r2SCAN+rVV10 with HSE06 band edges run on Ba₂MgAs₂ (Cmc2₁, no. 36), missing Mg atom, growth conditions most conducive to defect formation finished: formation energy with Fermi level in mid gap = 1.20 eV
r2SCAN with HSE06 band edges run on anatase TiO2 (I41/amd), F on O's site, in the growth that favours it most finished: formation energy with Fermi level in mid gap = -1.65 eV